r²SCAN+rVV10 gives rhombohedral Ag2BrCl [#166] a volume per atom of 22 A^3/atom.
LDA predicts that (2/3 CN + 1/3 P)/3C-SiC(111) (C face, ε = −2.5%) (remark: counted from the hydrogen-terminated face) has an additional surface stress of -4.93 N/m.
r²SCAN+U, scaled to measurement gives cubic ZnSnF6 [#201] (ion: Mn2+) a photoluminescence (PL) emission energy of divalent manganese from r2SCAN with a Hubbard U correction of 2.30 eV.
r²SCAN predicts that a neutral vacant Ti site (Va_Ti) in tetragonal TiPt8 [#139] has a net magnetic moment of the vacancy supercell relative to the pristine supercell of 0.00 μ_B.
r²SCAN gives cubic BaMo3B3 [#223] a maximum local moment m_max of 0.40 μ_B, a μ_0M of 0.19 T, an unsigned degree of spin polarisation at E_F of 34 % and a magnetic energy difference ΔE = E_other − E_FM (lowest-energy other order) of 4 meV per magnetic atom.
G₀W₀@r²SCAN gives orthorhombic BaCl2·H2O [#62] a lowest direct QP gap from one-shot GW starting from r2SCAN of 8.23 eV and a ΔE_g (direct minus fundamental, G0W0 from r²SCAN) of 0.00 eV.
PBE gives Ir2BeSi [Fm-3m] a magnetic moment per atom of 0.0 μB per atom.
r²SCAN predicts that SrCo2Al9 [P6/mmm] has a volume per atom of 17 A^3/atom.